DFT results

| Crystal | Space group | Method | Theoretical min. direct gap [eV] | Density [g/cm3] | Energy relative to the most stable decomposition products [meV/atom] |
|---|---|---|---|---|---|
| HfV2O6 | Pbcn | r2SCANh | 1.47 | 6.86 | 14 |